Calculated properties

[r²SCAN] ZrNi4In in F-43m (remark: the magnetic order is undecided): magnetic moment per atom = 0.04 μB/atom
[r²SCAN] AuSi15C16 in Cm: magnetic moment per atom = 0.00 μB/atom
[r²SCAN+rVV10] TbSb3Te6 in P2_1/m (remark: 4f moments left out): magnetic moment per atom = 0.00 μB/atom
[HSEsol] MgMoN2 in P6_3/mmc: magnetic moment per atom = 0.00 μB/atom